Simulation summary

[r2SCAN] Cs₂Na₂HfTe₄ (C222): volume = 44 Å³ per atom
[PBEsol] CSi9 (R3m): lowest optical phonon at the zone centre (negative if imaginary) = 79.58 cm⁻¹
[SevenNet-0 (machine-learned potential)] CaNi₂P₄ (I4/mmm): volume = 17 Å³ per atom
[r2SCAN+D3(BJ)] ordered MoTe₀.₅Se₁.₅ (C2/m) (remark: doubtful): mean electron mass = 0.64 electron masses